HSE06 run on rhombohedral CuCrTe₂ (space group R3̄m) (remark: doubtful) finished: calculated bandgap = 0.23 eV
r2SCAN run on orthorhombic InGa₃AsSb₃ (space group Pmm2) (remark: doubtful: the gap is so narrow that the bands may be crossed or inverted) finished: calculated bandgap = 0.08 eV
LDA run on tetragonal Sc₂CoSn (space group P4/mmm) finished: calculated bandgap = 0.00 eV
HSE06 run on rhombohedral SrBiFeSnO₆ (space group R3), constrained to the SrBiFeTiO₆ lattice finished: calculated bandgap = 3.16 eV
LDA+U run on rhombohedral cobaltic chloride (CoCl₃) (space group R3̄) finished: calculated bandgap = 2.00 eV
SCAN+rVV10 run on tetragonal YIn₂AlAs₄ (space group I4/mmm) finished: calculated bandgap = 0.00 eV
r2SCAN run on Ba2SrAlO (space group P4/mmm), on the lattice of Ba2SrInO finished: calculated bandgap = 0.00 eV
r2SCAN run on CoPtIr2Ge2Si6 (space group Pm) finished: calculated bandgap = 0.00 eV